Calculated properties

We ran DFT-r2SCAN on an O vacancy with 2 La in place of 2 Hf beside it near the interface of monoclinic HfO2(001) on amorphous SiO2 (0.7 Å inside the m-HfO2 layer, measured from interface 1) (remark: one site in one model; not checked against measurements) and found that its passivation reaction energy (negative if exothermic) exchanging atoms with double hcp La and hcp Hf (Fermi level at mid-gap of monoclinic HfO2) is -0.50 eV.